DFT results

PET-OMAD-S+D3(BJ) (machine-learned potential) predicts that H3CdSI3 (P1) has a compression modulus of 12 GPa.
HISS gives B substituting for C (site 1 of 4) in Si2C (Cm) (1 in 12) a near-Fermi-level density of states (DOS, window half-width ≈ 0.4 eV) of 0.040 states/eV per atom.